Within r2SCAN+U, Ag2 Ba1 Mn1 O6 [P$\bar{1}$] (remark: the magnetic order is undecided) is found to have a magnetic moment per atom of 0.3 μB/atom.
Within r²SCAN, Na1 P1 Ra1 [P6$_3$/mmc] is found to have a magnetic moment per atom of 0.0 μB/atom.
Within r2SCAN+rVV10, Ga2 O7 Ru1 [P$\bar{1}$] is found to have a magnetic moment per atom of 0.0 μB/atom.
Ta3SiBi2 [P-1] was studied in r2SCAN+rVV10, where its magnetic moment per atom equals 0.0 μB/atom.